DFT results

We ran r2SCAN+U on tetragonal Ba4Cl4O5Ti2 [No. 123] and found that its volume is 20 Å³/atom.